First-principles data

With r2SCAN, we obtain for an O atom (bonded to 2 In, 1 Ga and 1 Zn; 2.73 Å from the defect) at interstitial H (charge +1; as a hydroxyl; nearest metals Zn at 2.3 Å, Zn at 2.4 Å, Zn at 2.5 Å, Ga at 2.6 Å and In at 2.9 Å) in a-InGaZnO4 model prepared by cooling at 3 K/ps (remark: not checked against measurements; a learned potential made the glass; includes a lasting rearrangement of the glass; without the cell's charged background, about 0.2 eV higher per unit of positive charge; with the core hole its sign may differ) an initial-state O 1s core-level shift (CLS) from the mean O binding energy in the defect-free film of -0.43 eV and an O 1s BE shift (initial state only, same atom, defective minus pristine) of 0.14 eV.

Calculations on an O atom (neighbours Ga at 1.81 Å (which has 4 O), Zn at 1.90 Å (4 O), Zn at 1.90 Å (4 O); 3.13 Å from the defect) at an O vacancy (charge +2; the missing O was bonded to 2 Ga and 2 Zn; nearest metals Ga at 2.1 Å, Zn at 2.2 Å, Ga at 2.4 Å, Ga at 3.5 Å and Zn at 3.5 Å) in amorphous GaZnO_x (Ga/Zn = 2/1) with r2SCAN (remark: not checked against measurements; a learned potential made the glass; includes a lasting rearrangement of the glass; without the cell's charged background, about 0.2 eV higher per unit of positive charge; with the core hole its sign may differ) yield an initial-state O 1s core-level shift (CLS) from the mean O binding energy in the defect-free film of -0.50 eV and an O 1s BE shift (initial state only, same atom, defective minus pristine) of -1.00 eV.

With r2SCAN, we obtain for an O atom (bonded to 2 In and 1 Ga; to 2 In, 1 Ga and 1 Zn without the defect; 1.78 Å from the defect) at interstitial H (charge -1; as a hydroxyl; nearest metals Zn at 2.4 Å, Ga at 2.6 Å, In at 2.7 Å, In at 2.8 Å and Ga at 3.0 Å) in amorphous oxide with a metal composition of In:Ga:Zn = 2:3:1 (remark: not checked against measurements; a learned potential made the glass; it may ionize in a larger cell; metals trap two of the electrons, and in HSE06 such forms are almost never as stable as charge +1; without the cell's charged background, about 0.2 eV higher per unit of positive charge; with the core hole its sign may differ) an initial-state O 1s core-level shift (CLS) from the mean O binding energy in the defect-free film of -0.28 eV and an O 1s BE shift (initial state only, same atom, defective minus pristine) of -0.36 eV.

Calculations on an O atom (bonded to 1 In and 2 Ga; 3.05 Å from the defect) at an O vacancy holding one H (charge -1; as H on metal; the missing O was bonded to 1 In and 2 Ga; nearest metals Ga at 1.3 Å, Ga at 2.0 Å, In at 2.2 Å, Ga at 3.5 Å and Ga at 3.6 Å) in amorphous InGaO_x (In/Ga = 1/5) with r2SCAN (remark: not checked against measurements; a learned potential made the glass; metals trap two of the electrons, and in HSE06 such forms are almost never as stable as charge +1; without the cell's charged background, about 0.2 eV higher per unit of positive charge; with the core hole its sign may differ) yield an initial-state O 1s core-level shift (CLS) from the mean O binding energy in the defect-free film of -0.68 eV and an O 1s BE shift (initial state only, same atom, defective minus pristine) of 0.06 eV.

With r2SCAN, we obtain for an O atom (bonded to 2 Ga; to 1 In and 2 Ga without the defect; 2.67 Å from the defect) at an O vacancy holding one H (charge -1; as H on metal; the missing O was bonded to 2 In and 1 Ga; nearest metals Ga at 1.6 Å, In at 2.4 Å, In at 2.5 Å, Ga at 3.2 Å and Ga at 3.4 Å) in amorphous In-Ga oxide (In:Ga = 1:2) (remark: not checked against measurements; a learned potential made the glass; metals trap two of the electrons, and in HSE06 such forms are almost never as stable as charge +1; includes a lasting rearrangement of the glass; without the cell's charged background, about 0.2 eV higher per unit of positive charge; with the core hole its sign may differ) an initial-state O 1s core-level shift (CLS) from the mean O binding energy in the defect-free film of -0.57 eV and an O 1s BE shift (initial state only, same atom, defective minus pristine) of -0.92 eV.